Compound, System, Theory, Remark, Result
"thermal ALD of RuAl on Al-terminated RuAl(100) from [RuCl2(CO)3]2, then Al(CH3CH(CH2)CH3)3", "doses: 10 Pa for 2 s then 100 Pa for 10 s, with 5 s purges", a mean-field microkinetic model on rev-vdW-DF2 (worse than guessing on published processes), "this model missed its lab check; growth from the precursor alone may be false; the model has no sink for the precursor's carbon, so any that stays limits growth; no growth of RuAl, with solid Al2O3 favoured; that may be false, as this functional puts deposition too far uphill; the co-reactant alone keeps depositing its own metal", net Al GPC at 300 °C 0.00 atoms/nm²; net Ru GPC at 300 °C 0.00 atoms/nm²
"thermal ALD of TiAl on Al-terminated γ-TiAl(110) from TiBr4, then AlH(CH3)2", "doses: 10 Pa for 2 s then 100 Pa for 10 s, with 5 s purges", a mean-field microkinetic model on optB88-vdW//rev-vdW-DF2 (worse than guessing on published processes), "this model missed its lab check; some by-products' volatility is assumed; saturation is unsure, as dense layers rebuild the surface; self-limited growth, with solid TiC favoured; the outcome rests on a by-product's vapour pressure, which is very unsure", net Al GPC at 200 °C 2.7 atoms/nm²; net Ti GPC at 200 °C 2.4 atoms/nm²
"thermal ALD of CoAl on Al/Co-terminated CoAl(110) from Co(acac)2, then AlH3(N(CH3)3)", "doses: 10 Pa for 2 s then 100 Pa for 10 s, with 5 s purges, acac: acetylacetonate", a mean-field microkinetic model on r2SCAN+rVV10//rev-vdW-DF2 (worse than guessing on published processes), "this model missed its lab check; the model has no sink for the precursor's carbon, so any that stays limits growth; the precursor may be bound too weakly, as this method favours another spin; the slab's lower magnetic state isn't used; the cycles deposit an excess of the co-reactant's metal, with solid Al2O3 favoured; the co-reactant alone keeps depositing its own metal", net Al GPC at 100 °C 46000 atoms/nm²; net Co GPC at 100 °C 0.00 atoms/nm²; net Al GPC at 200 °C 4.3e+06 atoms/nm²; net Co GPC at 200 °C 0.00 atoms/nm²; net Al GPC at 300 °C 17000 atoms/nm²; net Co GPC at 300 °C 0.00 atoms/nm²
"thermal ALD of IrAl on Al/Ir-terminated IrAl(110) from Ir(EtCp)(cod), then Al(C2H5)3", "doses: 10 Pa for 2 s then 100 Pa for 10 s, with 5 s purges, cod: 1,5-cyclooctadiene", a mean-field microkinetic model on rev-vdW-DF2 (worse than guessing on published processes), "this model missed its lab check; the model has no sink for the precursor's carbon, so any that stays limits growth; no growth of IrAl, with solid C favoured; that may be false, as this functional puts deposition too far uphill", net Al GPC at 100 °C 0.00 atoms/nm²; net Ir GPC at 100 °C 0.00 atoms/nm²; net Al GPC at 200 °C 0.00 atoms/nm²; net Ir GPC at 200 °C 0.00 atoms/nm²; net Al GPC at 400 °C 0.00 atoms/nm²; net Ir GPC at 400 °C 0.00 atoms/nm²
"thermal ALD of NiAl on Al/Ni-terminated NiAl(110) from Ni(tmeda)Cl2, then AlH3(N(CH3)3)", "doses: 10 Pa for 2 s then 100 Pa for 10 s, with 5 s purges, tmeda: tetramethylethylenediamine", a mean-field microkinetic model on RPBE//rev-vdW-DF2 (worse than guessing on published processes), "this model missed its lab check; the model has no sink for the precursor's carbon, so any that stays limits growth; the precursor may be bound too weakly, as this method favours another spin; the cycles deposit an excess of the co-reactant's metal; the co-reactant alone keeps depositing its own metal", net Al GPC at 400 °C 1.1e+07 atoms/nm²; net Ni GPC at 400 °C 0.072 atoms/nm²
"thermal ALD of CuAl2 on Al-terminated θ-CuAl2(001) from Cu(hfac)2, then Al(CH3)3, then H2", "doses: 10 Pa for 2 s then 100 Pa for 10 s then 100 Pa for 10 s, with 5 s purges, hfac: hexafluoroacetylacetonate", a mean-field microkinetic model on RPBE//rev-vdW-DF2 (worse than guessing on published processes), "this model missed its lab check; the precursor already loosens a ligand as it lands; the model has no sink for the precursor's carbon, so any that stays limits growth; saturation is unsure, as dense layers rebuild the surface; no growth of CuAl2, with solid C favoured; that may be false, as this functional puts deposition too far uphill", net Al GPC at 200 °C 0.00 atoms/nm²; net Cu GPC at 200 °C 0.00 atoms/nm²
"thermal ALD of Al3Sc on Al/Sc-terminated Al3Sc(111) from Sc(N(CH3)2)3, then AlCl3, then H2", "doses: 10 Pa for 2 s then 100 Pa for 10 s then 100 Pa for 10 s, with 5 s purges", a mean-field microkinetic model on optB88-vdW//rev-vdW-DF2 (worse than guessing on published processes), "this model missed its lab check; growth from the precursor alone may be false; the model has no sink for the precursor's carbon, so any that stays limits growth; saturation is unsure, as dense layers rebuild the surface; no growth of Al3Sc, with solid ScN favoured; that may be false, as this functional puts deposition too far uphill", net Al GPC at 100 °C 0.00 atoms/nm²; net Sc GPC at 100 °C 0.00 atoms/nm²; net Al GPC at 300 °C -0.17 atoms/nm²; net Sc GPC at 300 °C -0.055 atoms/nm²
"thermal ALD of RhAl on Al/Rh-terminated RhAl(110) from RhH(PF3)4, then AlI3, then H2", "doses: 10 Pa for 2 s then 100 Pa for 10 s then 100 Pa for 10 s, with 5 s purges", a mean-field microkinetic model on optB88-vdW//rev-vdW-DF2 (worse than guessing on published processes), "this model missed its lab check; growth from the precursor alone may be false; no growth of RhAl; that may be false, as this functional puts deposition too far uphill; not yet steady", net Al GPC at 300 °C 0.016 atoms/nm²; net Rh GPC at 300 °C 0.016 atoms/nm²
"thermal ALD, film: Al3Ta, starting surface: Al3Ta(110), Al-terminated, pulse sequence: Ta(CH3O)5, AlCl3, H2", "doses: 10 Pa for 2 s then 100 Pa for 10 s then 100 Pa for 10 s, with 5 s purges", a mean-field microkinetic model on r2SCAN+rVV10//rev-vdW-DF2 (worse than guessing on published processes), "this model missed its lab check; the model has no sink for the precursor's carbon, so any that stays limits growth; saturation is unsure, as dense layers rebuild the surface; no growth of Al3Ta, with solid TaC favoured; that may be false, as this functional puts deposition too far uphill; not yet steady", net Al GPC at 100 °C -0.016 atoms/nm²; net Ta GPC at 100 °C 0.00 atoms/nm²; net Al GPC at 200 °C 0.00 atoms/nm²; net Ta GPC at 200 °C 0.0088 atoms/nm²
"Al3Ti film grown by thermal ALD from sequential TiBr4 and Al(C2H5)3 exposures, in that order, on Al-terminated Al3Ti(110)", "doses: 10 Pa for 2 s then 100 Pa for 10 s, with 5 s purges", a mean-field microkinetic model on rev-vdW-DF2 (worse than guessing on published processes), "this model missed its lab check; saturation is unsure, as dense layers rebuild the surface; no growth of Al3Ti, with solid TiC favoured; that may be false, as this functional puts deposition too far uphill", net Al GPC at 200 °C 0.00 atoms/nm²; net Ti GPC at 200 °C 0.00 atoms/nm²; net Al GPC at 300 °C -0.015 atoms/nm²; net Ti GPC at 300 °C 0.00 atoms/nm²